Ti2Mo2AlC3 MAX phase was studied in r²SCAN, where its energy of formation equals -0.65 eV/atom.
CdV2O5Cl2 (space group C2/m) was studied in r2SCAN+rVV10, where its energy of formation equals -2.14 eV/atom.
CsAuTiSe3 (space group Cmcm) was studied in r2SCAN+rVV10, where its energy of formation equals -0.97 eV/atom.
Within r²SCAN, Rb3Np4O13 (space group Cmcm) is found to have an energy of formation of -2.79 eV/atom.